First-principles data

[r2SCAN+rVV10//rev-vdW-DF2] orthorhombic Rh2Si(100) surface [Pnma], outer planes as cut: Rh/Rh/Rh/Si at depths of 0.0/0.3/1.0/1.3 Å, axes: 5.5 × 3.9 × 7.4 Å (remark: not checked against measurements): E_surf (at mid-range chemical potentials) = 2.89 J/m²
[one-shot HSE06 on r2SCAN+rVV10 orbitals and geometries] unsupported 6-cation-layer (100) slab cleaved from ferroelectric o-HfO2 (Pca21), polar axis c, with 1 × (O replaced by 2 F) on each face per 25 Å² cell (remark: not checked against measurements): E_surf (mean of both faces, relative to the crystal and free HF and H2O at 0 K) = -0.01 J/m², E_form referenced to monoclinic P21/c bulk and free molecular HF and H2O at 0 K = 69.9 meV per cation, relative energy of the parent bulk polymorph, referenced to bulk monoclinic P21/c = 71.9 meV per cation, reaction energy relative to the bare film per O replaced by 2 F, consuming HF and releasing H2O (negative if favorable) = -2.426 eV, Δ(E_vac − E_VBM) relative to the bare film (bulk VBM, mean of the two faces) = 0.25 eV
[one-shot HSE06 on r2SCAN+rVV10 orbitals and geometries] free-standing (100) slab of tetragonal (P42/nmc) ZrO2 with 8 cation layers, indexed on a 3.6 × 3.6 × 5.2 Å cell, with 4 H2O taken up on each face per 37 Å² cell (remark: the same calculation in r2SCAN+rVV10 missed its lab check): E_surf (mean of both faces, relative to the crystal and free H2O at 0 K) = -0.36 J/m²
[PBEsol on r2SCAN+rVV10 geometries] a free-standing (001) film of 6 cation layers cut from monoclinic (P21/c) Hf0.5Zr0.5O2, Hf and Zr in alternate planes, with 3 H2O taken up on each face per 27 Å² cell (remark: the same calculation in r2SCAN+rVV10 missed its lab check): E_surf (mean of both faces, relative to the crystal and free H2O at 0 K) = -0.52 J/m², adsorption energy per H2O relative to the bare film (negative if favorable) = -1.183 eV
[r2SCAN on r2SCAN+rVV10 geometries] 6-cation-layer unsupported (001) slab of anatase TiO2 (space group I41/amd), 2×2 cell, with 3 H2O taken up on each face per 57 Å² cell (remark: the same calculation in r2SCAN+rVV10 missed its lab check): E_surf (mean of both faces, relative to the crystal and free H2O at 0 K) = 0.17 J/m², adsorption energy per H2O relative to the bare film (negative if favorable) = -1.199 eV
[PBEsol on r2SCAN+rVV10 geometries] free-standing rutile (P42/mnm) SnO2(101) slab with 6 cation layers, with 1 × (O replaced by 2 Cl) on each face per 27 Å² cell (remark: not checked against measurements): E_surf (mean of both faces, relative to the crystal and free HCl and H2O at 0 K) = 0.72 J/m², energy relative to the bulk rutile (P42/mnm) phase and free HCl and H2O at 0 K = 203.4 meV per cation, reaction energy relative to the bare film per O replaced by 2 Cl, consuming HCl and releasing H2O (negative if favorable) = -1.421 eV, vacuum-level difference ΔE_vac between the two sides (absolute value) = 0.01 eV
[r2SCAN+rVV10//rev-vdW-DF2] tetragonal CuAl2(211) surface [I4/mcm], outer planes as cut: Cu/Cu/Al/Al at depths of 0.0/1.2/1.4/1.7 Å, axes: 6.0 × 6.0 × 4.9 Å (remark: not checked against measurements; in this method the crystal is unstable against its neighbouring phases): E_surf (at mid-range chemical potentials) = 1.88 J/m²
[RPBE//rev-vdW-DF2] tetragonal Al3Ta(211) surface [I4/mmm], outer planes as cut: Ta/Al/Al/Al at depths of 0.0/0.4/0.8/1.3 Å, axes: 3.8 × 3.8 × 8.6 Å (remark: not checked against measurements): E_surf (at mid-range chemical potentials) = 2.39 J/m²
[RPBE//rev-vdW-DF2] monoclinic CuAl(001) surface [C2/m], outer planes as cut: Cu/Cu/Al/AlCu at depths of 0.0/0.1/1.3/1.4 Å, axes: 12.1 × 4.1 × 6.9 Å (remark: not checked against measurements): E_surf (at mid-range chemical potentials) = 1.34 J/m²
[LDA on r2SCAN+rVV10 geometries] free-standing (0001)-cut membrane of corundum-structured Al2O3 (R-3c) comprising 8 cationic layers, indexed on a 4.8 × 4.8 × 13.0 Å cell, with 1 HF taken up on each face per 20 Å² cell (remark: not checked against measurements): E_surf (mean of both faces, relative to the crystal and free HF at 0 K) = 0.20 J/m², energy above the bulk α polymorph (corundum, R-3c) plus free HF at 0 K = 29.9 meV per cation, adsorption energy per HF relative to the bare film (negative if favorable) = -2.232 eV
[rev-vdW-DF2] hexagonal TaSi2(10-10) surface [P6422], outer planes as cut: Si2/Si/Ta2/Si at depths of 0.0/0.7/1.4/2.2 Å (remark: not checked against measurements): E_surf (at mid-range chemical potentials) = 2.18 J/m², E_surf (Si-poor limit) = 2.25 J/m², E_surf (Si-rich limit) = 2.11 J/m²
[rev-vdW-DF2] TiSi [Pnma], (210) surface, outer planes as cut: Ti2/Si2/Si2/Ti2 at depths of 0.0/0.1/1.8/1.9 Å, axes: 6.5 × 3.6 × 5.0 Å (remark: not checked against measurements): E_surf = 2.73 J/m²
[PBEsol on r2SCAN+rVV10 geometries] isolated GaN(11-20) slab of 8 cation planes built from the P6_3mc wurtzite phase, bare (remark: not checked against measurements): E_surf (mean of both faces) = 1.86 J/m², energy relative to bulk wurtzite (P63mc) = 416.2 meV per cation, vacuum-level difference ΔE_vac between the two sides (absolute value) = 0.00 eV
[rev-vdW-DF2] tetragonal Pt2Si(301) surface [I4/mmm], outer planes as cut: Pt/Pt/Si/Pt at depths of 0.0/0.6/1.0/1.3 Å, axes: 4.0 × 4.0 × 6.0 Å (remark: not checked against measurements): E_surf (at mid-range chemical potentials) = 2.14 J/m², E_surf (Si-poor limit) = 1.98 J/m², E_surf (Si-rich limit) = 2.30 J/m²